Ca4PNBr2 [P2/m] by DFT-r2SCAN → [10−1]-direction electron mass 1.8 m_e, electron effective mass perpendicular to that direction 0.40 m_e
YbCoC2 [Amm2] by DFT-r2SCAN → stiffness coefficient c44 131 GPa, stiffness coefficient c55 80.0 GPa, stiffness coefficient c66 81.7 GPa